DFT results

Calculations on the (10-1) surface of Hf4ON in P21/c with r²SCAN yield a γ_surf of 2.19 J/m2. With r²SCAN, we obtain for the (201) surface of LaAu3Si2 in C2/m a γ_surf of 1.01 J/m2. With r²SCAN, we obtain for the (010) surface of brownmillerite Sr2In2O5 in Ima2 (remark: may be polar) a γ_surf of 1.63 J/m2. With r²SCAN, we obtain for an orthorhombic Ni4Sn(121) slab in Imma a γ_surf of 1.65 J/m2. Calculations on the (210) surface of Ca6HfO8 in Fm-3m with r²SCAN yield a γ_surf of 1.34 J/m2. Calculations on a C14 TiZn2(11-21) slab in P6_3/mmc with r²SCAN yield a γ_surf of 1.83 J/m2. With r2SCAN+U, we obtain for the (10-12) surface of FeAlTeO6 in P-31c a γ_surf of 1.20 J/m2. Calculations on a tetragonal ordered Zr0.75Ti0.25O2(112) slab in I-42m with r2SCAN+rVV10 yield a γ_surf of 1.60 J/m2. Calculations on a tetragonal HfCuGeAs(110) slab in P4/nmm with r²SCAN yield a γ_surf of 1.36 J/m2. Calculations on a tetragonal Y2Ni4ZnSi3(101) slab in P-4m2 (no spin) with r²SCAN yield a γ_surf of 1.79 J/m2. With r²SCAN, we obtain for a tetragonal LaNiCuSn2(101) slab in P4/nmm (no spin) a γ_surf of 1.13 J/m2. Calculations on an orthorhombic Al2SiTe(120) slab in Pna2_1 with r2SCAN+rVV10 yield a γ_surf of 0.75 J/m2.